Crystal; System; Method; Final length of the H-O bond formed in the reaction [Å]; Final length of the H-Hf bond formed in the reaction [Å]
bare m-HfO₂(1̄11); reaction H2 → H* + H* (dissociative adsorption), in-plane supercell area of 1.31 nm²; r2SCAN+rVV10; 0.97; 1.89